Calculated properties

crystal & system & theory & remark & layer 1 contribution to the CBM (layers counted from the bottom) [%] & layer 2 contribution to the CBM (layers counted from the bottom) [%] & layer 3 contribution to the CBM (layers counted from the bottom) [%] & layer 4 contribution to the CBM (layers counted from the bottom) [%] \\
\hline
4-monolayer MoSe$_{2}$ film with an AbA BaB AcA CaC layer arrangement & atomic planes listed from the bottom, A/B/C for anions and a/b/c for cations & HSE06 on r2SCAN+rVV10 geometries & not checked against measurements & 21 & 42 & 28 & 10 \\